DFT results

We ran HISS on a near-interface oxygen vacancy in the a-Al₂O₃/SnO(001) stack (2.8-Å depth into SnO relative to interface 2, bonded to 4 Sn atoms) (remark: one site in one model; the same calculation in HSE06 missed its lab check) and found that its Et − Ev (+1/0), SnO is 0.01 eV.